Computed values

Mg2Cu [Fddd], (010) surface, 4.5 Å film / DFT (PBEsol) / work function 3.63 eV
W [Pm3̄n], (111)-oriented surface, 6.9 Å slab / DFT (PBEsol) / work function 4.48 eV; vs expt.: W (Im-3m): work function 4.38 eV (single crystal, (111) face, Richardson plot slope, thermionic emission)